Task: estimate the r²SCAN result for the V$_{In}$-Li$_{Zn}$ complex in InGaZnO$_{4}$ (No. 10) (atomically ordered alloy) (remark: Li_Zn–v_In(-4) may not be converged; Li_Zn–v_In can rearrange into a lower defect).
Answer: lowest energy found relative to the nearest pair (charge -4, 4.85 Å apart) -0.32 eV and lowest energy found relative to the nearest pair (charge -4, 4.86 Å apart) -0.36 eV

Task: estimate the r²SCAN result for the V$_{Sc}$-N$_{O}$ complex in bixbyite Sc$_{2}$O$_{3}$.
Answer: lowest energy found relative to the nearest pair (charge -4, 3.87 Å apart) -0.79 eV, lowest energy found relative to the nearest pair (charge -4, 4.0 Å apart) -0.69 eV and lowest energy found relative to the nearest pair (charge -4, 4.41 Å apart) -0.73 eV